{"compound": "ZrV2Ga2", "space_group": "I4/mmm", "method": "r2SCAN", "unscreened free-electron (Drude) plasma energy [eV]": 3.63, "smallest principal Drude plasma energy ħω_p [eV]": 3.01, "lowest plasmon frequency [eV]": 17.31, "solar absorptance at zero transmittance [%]": 45, "luminous transmittance of a 10 nm thick film [%]": 19, "hyperbolic bandwidth [eV]": 0.00}
{"compound": "TiRh2Cu", "space_group": "P4/mmm", "method": "r2SCAN", "unscreened free-electron (Drude) plasma energy [eV]": 4.10, "smallest principal Drude plasma energy ħω_p [eV]": 3.36, "lowest plasmon frequency [eV]": 9.68, "solar absorptance at zero transmittance [%]": 38, "luminous transmittance of a 10 nm thick film [%]": 8, "hyperbolic bandwidth [eV]": 0.00}
{"compound": "Sc5Al3C4", "space_group": "P4/mbm", "method": "r2SCAN", "unscreened free-electron (Drude) plasma energy [eV]": 2.22, "smallest principal Drude plasma energy ħω_p [eV]": 1.94, "lowest plasmon frequency [eV]": 17.87, "solar absorptance at zero transmittance [%]": 57, "luminous transmittance of a 10 nm thick film [%]": 28, "hyperbolic bandwidth [eV]": 0.00}
{"compound": "Pd2BiSb", "space_group": "Pbcm", "method": "r2SCAN", "unscreened free-electron (Drude) plasma energy [eV]": 5.64, "smallest principal Drude plasma energy ħω_p [eV]": 5.49, "lowest plasmon frequency [eV]": 14.39, "−Re(ε)/Im(ε) at a wavelength of 633 nm": 1.1, "solar absorptance at zero transmittance [%]": 27, "luminous transmittance of a 10 nm thick film [%]": 29}